According to DFT-HSE06, the (001) face of Ti2Ni3 in No. 63 (d_slab = 4.3 Å) has a WF of 4.2 eV. According to DFT-r2SCAN, the (001) face of MgZn2 in No. 15 (d_slab = 9.7 Å) has a WF of 3.8 eV. According to DFT-HSE06, the (100) face of Zr2Ni2Ag in No. 127 (d_slab = 10.5 Å) has a WF of 3.5 eV. At the DFT-r2SCAN level, the (11-20) face of PdAuSnBi in No. 156 (d_slab = 8.6 Å) shows a WF of 4.5 eV. At the WC level, the (110) surface of Zr2Sn in I4/mmm (13.1 Å film) shows a WF of 3.9 eV. According to DFT-r2SCAN, the (10-11) surface of RhCo4 in R-3m (8.8 Å film) has a WF of 4.6 eV. According to DFT-r2SCAN, the (001) face of NbCoSi in No. 129 (d_slab = 18.5 Å) has a WF of 3.3 eV. According to DFT-r2SCAN, a film, in (10-10) orientation, of Ti6Bi2P (about 12 Å thick, orientation given in the ordered crystal's axes, with zirconium in place of the outermost titanium) has a WF of 3.8 eV. At the DFT-PBEsol level, a film, in (100) orientation, of ZrTiAg (thickness ~9 Å, Hg replacing the outermost Ag atoms) shows a WF of 3.6 eV. At the DFT (LDA) level, the (110) face of Ta2AuAl in No. 123 (d_slab = 6.0 Å) shows a WF of 4.3 eV. According to HISS, the (010) face of NbCoB2 in No. 62 (d_slab = 4.7 Å) has a WF of 4.6 eV. According to DFT-HSE06, the (110) face of HfZr2NbN4 in No. 123 (d_slab = 9.0 Å) has a WF of 2.2 eV. According to HISS, the (100) face of Ta8Ru in No. 139 (d_slab = 9.7 Å) has a WF of 3.9 eV. According to DFT-r2SCAN, the (110) face of MgZr3Pt2PdAl2 in No. 38 (d_slab = 5.2 Å) has a WF of 3.7 eV. At the DFT-HSE06 level, the (110) face of NbCo4Al5 in No. 123 (d_slab = 4.0 Å) shows a WF of 4.4 eV. At the DFT-PBEsol level, the point defect V_{Se}^{×} in a sheet of ScSeCl (calculated in a cell of 36 atoms) shows a WF of 4.7 eV. According to r2SCAN+rVV10, the (001) face of AuAl8 in No. 139 (d_slab = 8.0 Å) has a WF of 4.5 eV. According to DFT-HSE06, the (10-10) face of Y3CBi in No. 194 (d_slab = 11.7 Å) has a WF of 3.4 eV. At the DFT-r2SCAN level, the (001) face of TaNb2Mo2Si10 in No. 69 (d_slab = 11.4 Å) shows a WF of 3.8 eV. According to DFT-r2SCAN, the (010) face of PtAg in No. 59 (d_slab = 11.8 Å) (remark: doubtful: the cells may differ in a second way, such as a distortion that only some of them made, so their differences needn't come from the stated change) has a WF of 4.9 eV. At the DFT-HSE06 level, the (11-20) face of Sc2ZrO in No. 194 (d_slab = 4.7 Å) shows a WF of 3.1 eV. According to DFT-r2SCAN, the (100) face of ordered ZrIn0.5Al0.5 in No. 139 (d_slab = 4.3 Å) has a WF of 3.7 eV. According to HSE12+SOC, a film, in (110) orientation, of Sr4ZnIn (thickness ~8 Å, Cd replacing the outermost In atoms) has a WF of 2.7 eV. According to DFT-PBEsol, the (110) face of Sr2AgZn in No. 123 (d_slab = 10.9 Å) has a WF of 2.7 eV. According to DFT-HSE06, a film, in (100) orientation, of ordered Hf0.5Zr0.5Zn2 (thickness ≈ 8 Å, indexed as {11-20} in the underlying hexagonal cell, Li substituted for the outermost Zn) (remark: doubtful: this k-mesh is coarse for a metal) has a WF of 4.0 eV. At the HISS level, the (100) face of HfTaSi in No. 129 (d_slab = 5.7 Å) shows a WF of 4.3 eV. According to DFT-r2SCAN, the (100) face of BaMoFeP2 in No. 119 (d_slab = 7.7 Å) (remark: doubtful) has a WF of 3.6 eV. According to DFT-r2SCAN, the (10-10) face of La3ZnIn2 in No. 164 (d_slab = 14.1 Å) has a WF of 3.1 eV. According to vdW-DF2, the (110) face of NbVMn2 in No. 123 (d_slab = 8.3 Å) (remark: doubtful) has a WF of 4.8 eV. At the r2SCAN+rVV10 level, the (001) face of NaMoF6 in No. 225 (d_slab = 12.6 Å) shows a WF of 5.9 eV. At the DFT-PBEsol level, the (010) face of Ag2V2TiS6 in No. 12 (d_slab = 9.9 Å) shows a WF of 5.1 eV. At the DFT-r2SCAN level, the (010) face of W3B in No. 63 (d_slab = 4.6 Å) shows a WF of 4.8 eV.